According to r²SCAN-D4//ωB97X-D3(BJ), the gas-phase abstraction Pt(CH3)2(cod) + NH2 → Pt(CH2)(CH3)(cod) + NH3 (cod: 1,5-cyclooctadiene) (remark: the same calculation in ωB97M-V missed its lab check on transition metals' reaction enthalpies) has an enthalpy of reaction at 298 K of -46.4 kJ/mol.